Simulation summary

cubic ScN in Fm-3m, cubic, tensile axis ∥ [100], all other σij = 0 by r2SCAN meta-GGA (remark: past the first instability in r2SCAN) -> stiffness of the softest long-wavelength acoustic wave (at 5% tensile strain) 110.0 GPa, stiffness of the softest long-wavelength acoustic wave (at 10% tensile strain) 66.9 GPa, stiffness of the softest long-wavelength acoustic wave (at 15% tensile strain) 28.8 GPa